## Li₂B₂O₃F₂ (No. 4)
DFT (r2SCAN) results
formation energy: -2.75 eV per atom

## LuMg₂Ir₂Ga₃ (No. 187)
DFT (PBE) results
formation energy: -0.47 eV per atom

## Y4Pt7Ga6 (Im-3m)
DFT (r2SCAN) results
bulk modulus: 137 GPa

## MnAsF8 (P-1)
a learned potential, on a structure that the potential relaxed and DFT didn't results
volume by a learned potential, on a structure that it relaxed and DFT didn't: 12.19 Å³ per atom
formation energy by a learned potential, on a structure that it relaxed and DFT didn't: -2.347 eV per atom
energy above rivals by a learned potential, on a structure that it relaxed and DFT didn't: 59 meV per atom